| Crystal | System | Functional | Remark | Isotropic 29Si hyperfine parameter at the most spin-polarized atom in charge state -1 [MHz] |
|---|---|---|---|---|
| an O vacancy near the interface of SiO2 on 4H-SiC(1-100) | 0.4 Å into the amorphous SiO2 from interface 1, at a site bonded to 2 Si | HSE06 hybrid DFT | one site in one model; its rebonding leaves an atom further out short of a bond; involves a charge that breaks a bond of the interface's own; this method missed its lab check | -578.5 |